orthorhombic Pd5Sn (Cmme) was studied in r2SCAN, where its density equals 11.50 g/cm3, its E_compound − E_competing phases equals -3 meV atom⁻¹, its atomisation energy per atom equals 4.30 eV per atom and its density of states at the Fermi level equals 0.48 per eV per atom.